Within DFT-r2SCAN, a (031) slab of Ti3Mo3B4 in No. 38 is found to have a γ_surf of 3.27 J/m^2.
The (112) surface of Sc2TiPt3 in Immm was studied in DFT-PBEsol, where its γ_surf equals 1.62 J/m^2.
A (20-21) slab of SrLaPt8B2 in No. 191 was studied in DFT-r2SCAN, where its γ_surf equals 1.59 J/m^2.
Within DFT-r2SCAN, the (11-4) surface of Mg3AuGa3 in C2/m is found to have a γ_surf of 0.75 J/m^2.
Within r²SCAN+rVV10, a (10-14) slab of SrGaGe in No. 194 is found to have a γ_surf of 0.72 J/m^2.
Within DFT-r2SCAN, a (11-20) slab of Fe4CoAl2 in No. 166 is found to have a γ_surf of 2.15 J/m^2.
The (20-1) surface of Sr3CaTi4O12 in C2 was studied in DFT-r2SCAN, where its γ_surf equals 1.17 J/m^2.
A (01-13) slab of YCuTe2 in No. 156 was studied in r²SCAN+rVV10, where its γ_surf equals 0.48 J/m^2.
A (111) slab of CaGa4O7 in No. 15 was studied in DFT-r2SCAN, where its γ_surf equals 1.09 J/m^2.
Within DFT-r2SCAN, a (110) slab of MgTeO4 in No. 13 is found to have a γ_surf of 1.23 J/m^2.
A (100) slab of Mn5Ir in No. 65 was studied in DFT-r2SCAN, where its γ_surf equals 1.96 J/m^2.
The (10-14) surface of Ba2BiTaO6 in R-3 was studied in r²SCAN+rVV10 (remark: perhaps lowered by a distortion), where its γ_surf equals 0.76 J/m^2.